{"formula": "(10-10) Ni2AgIn2 surface", "sg": "P-3m1, trigonal", "case": "11.2-Å-thick slab", "xc": "r2SCAN+rVV10", "DOS within ~0.2 eV of E_F [states/eV per atom]": 0.562}
{"formula": "AsSe2", "sg": "C2/m", "case": "sheet, 2 layers", "xc": "DFT (LDA)", "ionization potential (IP) [eV]": 5.05}